Calculated properties

Calculations on Mg on Ga's site next to interstitial H in zinc-blende GaAs (space group F-43m) (in its lowest form at each charge) with HSE06 yield a formation energy change ΔE_form of the defect in charge state 0 for a -1.5% hydrostatic change in cell volume of 110 meV, a formation energy change ΔE_form of the defect in charge state 0 for a +1.5% hydrostatic change in cell volume of -112 meV, an E_form(ε = -1%) − E_form(ε = 0), uniaxial σ ∥ [110], q = 0, lowest-energy orientation of 16 meV and an E_form(ε = +1%) − E_form(ε = 0), uniaxial σ ∥ [110], q = 0, lowest-energy orientation of -46 meV.